DFT results

A sheet of CrPS4 was studied in HSE06, where its computed energy band gap equals 2.16 eV. Al2PAs (space group #160) (biaxial ε_∥ = +2.4%, (0001) plane) was studied in HSE06@PBE, where its computed energy band gap equals 2.03 eV. Ta2Ni (space group #225) (uniaxially strained by -1.6% along [001]) was studied in WC, where its computed energy band gap equals 0.00 eV. When unstrained Ta2Ni (C16, I4/mcm) is measured, the band gap is 0 eV (a metal, no gap). BiAgSeTe (space group #160) (biaxial ε_∥ = -1.2%, (11-20) plane) was studied in revPBE+D3(BJ), where its computed energy band gap equals 0.53 eV. rock-salt strontium selenide (biaxial ε_∥ = +1%, (001) plane) was studied in GW (G0W0 from PBE), where its computed energy band gap equals 3.49 eV. When unstrained SrSe (NaCl structure, Fm-3m) is measured, the band gap is 3.81 eV (2 K, indirect, X-Gamma). Within HSE06@PBE, NaMoCs2F6 (space group #225) (biaxial ε_∥ = -2.4%, (111) plane) is found to have a computed energy band gap of 4.28 eV. Within TPSS, a 2D sheet of BiSbSTe2 (biaxial in-plane strain ε = -1%) is found to have a computed energy band gap of 0.90 eV. Within HSE06@PBE, ZnMgO2 (space group #115) (biaxial ε_∥ = +1.5%, (001) plane) is found to have a computed energy band gap of 3.59 eV. When Mg0.5Zn0.5O (alloy) is measured, the band gap is 4.5 eV (film, metastable solid solution). Al2NP (space group #115) was studied in GGA-PBEsol, where its computed energy band gap equals 0.00 eV. Within rev-vdW-DF2, manganese phosphorus trisulfide (space group #12) is found to have a computed energy band gap of 0.26 eV. Measurements on MnPS3 (C2/m) find a band gap of 3.0 eV (monoclinic). Within PBE+rVV10L, PbSi2Ge3 (space group #8) (biaxial ε_∥ = +2.25%, (100) plane) is found to have a computed energy band gap of 0.00 eV. TiNdO2S (space group #123) was studied in GGA-PBE, where its computed energy band gap equals 0.00 eV. Within GGA-PBEsol, SnCdSi2O6 (space group #15) (biaxial ε_∥ = -1.2%, (001) plane) is found to have a computed energy band gap of 3.08 eV. Cr4InAuS8 (space group #216) was studied in GGA-PBEsol, where its computed energy band gap equals 0.00 eV. Zn3SSeTe (space group #156) (biaxial ε_∥ = +1.5%, (0001) plane) was studied in GGA-PBE, where its computed energy band gap equals 0.36 eV. Within GW (G0W0 from PBEsol), AlInN2 (space group #156) (uniaxially strained by +3% along [0001]) is found to have a computed energy band gap of 1.41 eV. Experiment gives Al0.5In0.5N (alloy, wurtzite, P63mc) an optical gap of 2.56 eV (film, sputtered on sapphire, degenerate n-type 10^20-10^21 cm-3, Burstein-Moss shifted). Within PBE0@PBE, Zr2HfO6 (space group #71) is found to have a computed energy band gap of 6.10 eV. Within GW (G0W0 from PBEsol), RbSbF6 (space group R-3) (+2.4% biaxial strain in the (10-10) plane) is found to have a computed energy band gap of 9.49 eV. Within LDA, GaAuBa2Cl8 (space group #99) is found to have a computed energy band gap of 0.00 eV. YIn2GaO6 (space group R3) (+2% uniaxial strain along [1-100], other dimensions held) was studied in HSE06, where its computed energy band gap equals 3.31 eV. Al2GaIn3N6 (space group #156) (uniaxially strained by +1.6% along [11-20]) was studied in LDA, where its computed energy band gap equals 0.32 eV. Within HSE06@PBE, Zr2S3Se (space group #156) is found to have a computed energy band gap of 1.28 eV. Within r²SCAN, Zr2CoCu (space group Pm) (+0.75% uniaxial strain along [001]) is found to have a computed energy band gap of 0.00 eV. Within HSE06@PBE, Al4TeSe2S (space group #156) (constrained to the Ga4TeSe2S lattice) is found to have a computed energy band gap of 1.48 eV. hcp lithium metal (space group #194) (uniaxially strained by +2% along [11-20]) was studied in r2SCAN+rVV10, where its computed energy band gap equals 0.00 eV. When unstrained Li (bcc, Im-3m) is measured, the band gap is 0 eV (a metal, no gap). Within PBE+D3(BJ), NbSSe (space group P-6m2) (+1.5% biaxial strain in the (0001) plane) is found to have a computed energy band gap of 0.00 eV. TiZrHf2O8 (space group #111) (biaxial ε_∥ = -1.2%, (001) plane) was studied in HSEsol, where its computed energy band gap equals 5.05 eV. HgCd3STe3 (space group #25) was studied in GGA-PBEsol (remark: doubtful: the gap is so narrow that the bands may be crossed or inverted), where its computed energy band gap equals 0.07 eV. rhombohedral potassium hexafluoroarsenate (space group #148) was studied in HSE06@PBE, where its computed energy band gap equals 7.26 eV. cubic LAO (biaxial ε_∥ = -0.75%, (001) plane) was studied in GW (G0W0 from PBE), where its computed energy band gap equals 4.65 eV. In experiments on unstrained LaAlO3 (perovskite, R-3c), the band gap is 5.6 eV. A 2D sheet of bismuth(III) sulfide (constrained to the Bi2Se3 lattice) was studied in HSE06@PBE, where its computed energy band gap equals 1.83 eV. NbTiSi4 (space group #139) (constrained to the ScNbSi4 lattice) was studied in GGA-PBE, where its computed energy band gap equals 0.00 eV.